Calculated properties

Compound	System	Functional	Δz between the facing atomic planes of layers 1 and 2 (bottom layer = 1) [Å]	Δz between the facing atomic planes of layers 2 and 3 (bottom layer = 1) [Å]	Δz between the facing atomic planes of layers 3 and 4 (bottom layer = 1) [Å]	Δz between the facing atomic planes of layers 4 and 5 (bottom layer = 1) [Å]	Δz between the facing atomic planes of layers 5 and 6 (bottom layer = 1) [Å]
6-layer stack of BN in Ab Bc Ca Ab Bc Ab stacking	sites lettered from the bottom, anions in capitals	r2SCAN+rVV10	3.277	3.263	3.261	3.263	3.277
6-layer WS₂ in the AbA–BcB–CaC–AbA–BcB–AbA stacking order (bottom to top)	sites lettered from the bottom, anions in capitals	r2SCAN+rVV10	3.130	3.119	3.118	3.119	3.131